According to AMSET (on r2SCAN's bands), In12AlP13 (space group R3) (light: sun, lifetime: 1, gap: HSE06, bands: semilocal) has an electron drift mobility in the PV cell of 2192.7 cm²/(V s) and a hole mobility in the cell of 142.4 cm²/(V s).